Formula  Symmetry  Theory  Remark  top zone-centre optical mode [cm⁻¹]
Ca₂Zn₃  P4/mbm  SevenNet-0 (machine-learned potential)  doubtful: it relaxed to a cell whose proportions differ from the given one's by over 8%; without LO-TO splitting  196